Calculated properties

scalar-relativistic LDA gives a two-atom system of uncharged Ga and Sn in free space (lowest-energy state found, with respect to the isolated atoms) (remark: not checked against measurements) a two-body interaction energy at 0.3 Å separation of 9460.4 eV, a two-body interaction energy at 0.35 Å separation of 6345.3 eV, a two-body interaction energy at 0.4 Å separation of 4464.0 eV, a two-body interaction energy at 0.45 Å separation of 3177.7 eV, a two-body interaction energy at 0.5 Å separation of 2259.1 eV and a two-body interaction energy at 0.6 Å separation of 1226.4 eV. scalar-relativistic MP2 predicts that a two-atom system of uncharged P and Y in free space (lowest-energy state found, with respect to the isolated atoms) (remark: not checked against measurements; less sure, as one determinant describes the pair poorly) has a two-body interaction energy at 1.4 Å separation of 20.81 eV.